{"compound": "Nb2SnB2", "space_group": "Immm", "method": "DFT-r2SCAN", "magnetic moment [μ_B/atom]": 0.00}
{"compound": "BaGd2NiO5", "space_group": "Immm", "method": "DFT-r2SCAN", "magnetic moment [μ_B/atom]": 0.00}
{"compound": "KSc12Te15", "space_group": "P-62m", "method": "r²SCAN+rVV10", "magnetic moment [μ_B/atom]": 0.00}
{"compound": "Sc2HgB3", "space_group": "P-3m1", "method": "DFT-r2SCAN", "magnetic moment [μ_B/atom]": 0.00}
{"compound": "Lu3Zr2N2", "space_group": "P-3m1", "method": "DFT-r2SCAN", "magnetic moment [μ_B/atom]": 0.00}
{"compound": "PbPa2O6", "space_group": "I4/mmm", "method": "DFT-r2SCAN", "magnetic moment [μ_B/atom]": 0.00}
{"compound": "Ba6Hf4Nb4O19", "space_group": "I4/mmm", "method": "DFT-r2SCAN", "magnetic moment [μ_B/atom]": 0.00}
{"compound": "Mo2OsAs7", "space_group": "I4/mmm", "method": "r²SCAN+rVV10", "magnetic moment [μ_B/atom]": 0.00}
{"compound": "antiperovskite La3AlN", "space_group": "Pm-3m", "method": "DFT-PBEsol", "magnetic moment [μ_B/atom]": 0.00}
{"compound": "CaF2", "space_group": "Pnma", "method": "r²SCAN+rVV10", "magnetic moment [μ_B/atom]": 0.00}
{"compound": "wurtz-stannite Ag2CdSiS4", "method": "DFT-r2SCAN", "magnetic moment [μ_B/atom]": 0.00}
{"compound": "Ca3GaN3", "space_group": "P6_3/m", "method": "DFT-r2SCAN", "magnetic moment [μ_B/atom]": 0.00}
{"compound": "CaN8", "space_group": "Im-3m", "method": "DFT-r2SCAN", "magnetic moment [μ_B/atom]": 0.00}
{"compound": "Zn4Po3Se", "space_group": "I-42m", "method": "DFT-r2SCAN", "magnetic moment [μ_B/atom]": 0.00}
{"compound": "HfZrTa2N6", "space_group": "Amm2", "method": "DFT-r2SCAN", "magnetic moment [μ_B/atom]": 0.00}
{"compound": "NaMg2Hf2Ta11", "space_group": "P4/mmm", "method": "DFT-r2SCAN", "magnetic moment [μ_B/atom]": 0.00}
{"compound": "MgZr4O9", "space_group": "I-4", "method": "DFT-r2SCAN", "magnetic moment [μ_B/atom]": 0.00}
{"compound": "ZnHfO3", "space_group": "R3c", "method": "DFT-r2SCAN", "magnetic moment [μ_B/atom]": 0.00}
{"compound": "Au", "space_group": "Fm-3m", "method": "DFT-r2SCAN", "magnetic moment [μ_B/atom]": 0.00}
{"compound": "Hg2TiTeS", "space_group": "P-3m1", "method": "DFT-r2SCAN", "magnetic moment [μ_B/atom]": 0.00}
{"compound": "MnFe3N4", "space_group": "P-4m2", "method": "DFT-r2SCAN", "magnetic moment [μ_B/atom]": 0.11}
{"compound": "Hf2Zr3Ge5", "space_group": "R-3m", "method": "DFT-PBEsol", "magnetic moment [μ_B/atom]": 0.00}
{"compound": "Pd5Tl", "space_group": "Pmm2", "method": "DFT-r2SCAN", "magnetic moment [μ_B/atom]": 0.00}
{"compound": "TiGe2F8", "space_group": "P2_1/c", "method": "r²SCAN+rVV10", "magnetic moment [μ_B/atom]": 0.00}